Crystal  Space group  Theory  Result
tetragonal thallium iron chloride (Tl3FeCl5)  I4/mcm, No. 140  r²SCAN+U  net magnetization 0.00 μB/atom
hexagonal iron niobium nitride (FeNbN2)  P63/mmc, No. 194  r²SCAN  formation energy -0.66 eV per atom